Q: What does PBEsol ΔSCF on r²SCAN+rVV10 geometries give for a surface Zn atom (bonded to 3 O, and to N of the adsorbate; 1.1 Å below the adsorbate-free surface's top heavy atom) beside the adsorbed product of the step O-Sn(iPr)(NMe2)2* + H2O → O-Sn(iPr)(NMe2)(OH)* + HNMe2 (earlier: Sn(iPr)(NMe2)3 binds at O-H and loses NMe2 as HNMe2) on hydroxylated wz-ZnO(0001) (5.6 μ-OH nm⁻²) (surface coverage 0.92 nm⁻²) (remark: its lab check passed, but had no case like this; the slab has an unscreened polarization field; the slab's own field lowers the top's lines by roughly 0.2 eV against the substrate's; the product may have lower forms)?
A: The Zn 2p3/2 BE shift from the substrate signal is 0.21 eV.